Simulation summary

Interstitial Si in 3C-SiC (space group F-43m) (3C polytype, charge +1, spin 1/2, about Cs symmetry, nucleus: C with 4 Si at 1.85 to 1.90 Å, 4.25 Å from the atom with the most spin, mean of 2 alike) was studied in HSE (remark: this charge is never the stable one; the state is in doubt), where its A(¹³C) principal value (smallest in magnitude) equals 30.6 MHz, its principal ¹³C hyperfine coupling constant of intermediate magnitude equals 30.7 MHz, its principal ¹³C hyperfine coupling constant of largest magnitude equals 36.5 MHz and its core-polarization correction to the ¹³C Fermi-contact hyperfine coupling equals -1.30 MHz. Within HSE, the carbon self-interstitial paired with the carbon self-interstitial in cubic diamond (C) (charge +1, spin 1/2, about C2h symmetry, nucleus: C with 4 C at 1.55 to 1.65 Å, 2.4 Å from the atom with the most spin, mean of 2 alike) is found to have an A(¹³C) principal value (smallest in magnitude) of 38.3 MHz, a principal ¹³C hyperfine coupling constant of intermediate magnitude of 39.1 MHz, a principal ¹³C hyperfine coupling constant of largest magnitude of 42.9 MHz and a core-polarization correction to the ¹³C Fermi-contact hyperfine coupling of 0.46 MHz.